Calculated properties

tetragonal (P42/nmc) HfO2 with Nd on 6.25% of the cation sites and compensating vacancies on 1.56% of the O sites, clamped to the polar phase's (111) plane at -2% biaxial strain, in its own lowest orientation, one quasi-random Hf30Nd2O63 cell | r2SCAN+rVV10 (remark: the tetragonal cell is distorted, and is tetragonal only on average) | effective coordination number around Nd: 7.7 | average bond distance of Nd to its bonded neighbors: 2.398 Å | effective coordination number around Hf: 6.7 | average bond distance of Hf to its bonded neighbors: 2.131 Å | effective coordination number around O: 3.4 | average bond distance of O to its bonded neighbors: 2.139 Å
tetragonal (P42/nmc) Hf0.5Zr0.5O2:Nd with Nd at a cation-site fraction of 18.8% and compensating V_O at an O-site fraction of 4.69%, fully relaxed, single Hf13Zr13Nd6O61 SQS | r2SCAN+rVV10 (remark: the tetragonal cell is distorted, and is tetragonal only on average; nearer to cubic than to tetragonal) | effective coordination number around Nd: 7.4 | average bond distance of Nd to its bonded neighbors: 2.406 Å | effective coordination number around Hf: 6.6 | average bond distance of Hf to its bonded neighbors: 2.131 Å | effective coordination number around Zr: 6.6 | average bond distance of Zr to its bonded neighbors: 2.154 Å
Nd-doped, O-deficient anatase TiO2 (2 Nd_Ti + 1 V_O in 12 f.u.), lowest-energy config. found, stress σ = 0, s.g. P1 | r2SCAN+rVV10 (remark: not checked against measurements; the anatase cell is partly reconstructed) | effective number of nearest neighbors around Nd: 6.1 | largest deviation of Nd from its ideal lattice site: 0.82 Å | largest deviation of O from its ideal lattice site: 1.39 Å
rutile-structured TiO2 with 2 neodymium substituted for titanium and 1 missing oxygen atom per 16 formula units, lowest-energy config. found, stress σ = 0, s.g. P1 | r2SCAN+rVV10 (remark: not checked against measurements; the rutile cell is partly reconstructed; the rutile cell can't hold a distortion that may lower it) | effective number of nearest neighbors around Nd: 6.3 | largest deviation of Nd from its ideal lattice site: 0.47 Å | largest deviation of O from its ideal lattice site: 0.68 Å
Nd:ZrO2 in the antipolar Pbca phase, 18.8 cation% Nd, with compensating V_O on 4.69% of O sites, fully relaxed, single Zr26Nd6O61 SQS | r2SCAN+rVV10 | effective coordination number around Nd: 7.1 | average bond distance of Nd to its bonded neighbors: 2.395 Å | effective coordination number around Zr: 6.5 | average bond distance of Zr to its bonded neighbors: 2.143 Å | effective coordination number around O: 3.3 | average bond distance of O to its bonded neighbors: 2.166 Å
tetragonal (P42/nmc) HfO2 with Nd on 6.25% of the cation sites and compensating vacancies on 1.56% of the O sites, stress-free, one quasi-random Hf30Nd2O63 cell | r2SCAN+rVV10 (remark: the tetragonal cell is distorted, and is tetragonal only on average) | effective coordination number around Nd: 7.7 | average bond distance of Nd to its bonded neighbors: 2.402 Å | effective coordination number around Hf: 6.7 | average bond distance of Hf to its bonded neighbors: 2.135 Å | effective coordination number around O: 3.4 | average bond distance of O to its bonded neighbors: 2.145 Å
Nd-doped polar orthorhombic ZrO2 (Pca2₁) with Nd on 6.25% of cation sites and charge-compensating vacancies on 1.56% of O sites, (001)-oriented film at +2% biaxial strain, single Zr30Nd2O63 special quasirandom structure | r2SCAN+rVV10 | effective coordination number around Nd: 6.5 | average bond distance of Nd to its bonded neighbors: 2.367 Å | effective coordination number around Zr: 6.4 | average bond distance of Zr to its bonded neighbors: 2.152 Å | effective coordination number around O: 3.3 | average bond distance of O to its bonded neighbors: 2.159 Å